Calculated properties

Q: What does r2SCAN+rVV10 give for monoclinic C14H13AgClN5O4 (P21/m)?
A: The energy separation between the two highest valence bands is 0.06 eV.

Q: What does r2SCAN+rVV10 give for hexagonal CaAgSb (P63mc)?
A: The energy separation between the two highest valence bands is 0.00 eV.

Task: estimate the r2SCAN meta-GGA result for AuAlS2 (P2/c).
Answer: energy separation between the two highest valence bands 1.78 eV

Task: estimate the r2SCAN meta-GGA result for tetragonal Ba2Ag2TeSF2 (P4mm).
Answer: energy separation between the two highest valence bands 0.00 eV

Q: What does r2SCAN meta-GGA give for orthorhombic BaPdP2O7 (Pnma)?
A: The energy separation between the two highest valence bands is 0.00 eV.

Task: estimate the r2SCAN meta-GGA result for triclinic Ba4Bi3F17 (P1).
Answer: energy separation between the two highest valence bands 0.01 eV

Task: estimate the r2SCAN meta-GGA result for rhombohedral potassium hexafluoroaurate(V) (R-3m).
Answer: energy separation between the two highest valence bands 0.13 eV

Q: What does r2SCAN meta-GGA give for arsenopyrite-type RuSbTe (P21/c)?
A: The energy separation between the two highest valence bands is 0.23 eV.

Q: What does r2SCAN+rVV10 give for monoclinic C9H10O4 (P21)?
A: The energy separation between the two highest valence bands is 0.00 eV.

Task: estimate the r2SCAN+rVV10 result for tetragonal TlAlTe2 (I4/mcm).
Answer: energy separation between the two highest valence bands 0.25 eV

Task: estimate the r2SCAN meta-GGA result for In(OH)3 (R-3).
Answer: energy separation between the two highest valence bands 0.00 eV

Q: What does r2SCAN meta-GGA give for trigonal CaTiWO6 (P-31c)?
A: The energy separation between the two highest valence bands is 0.02 eV.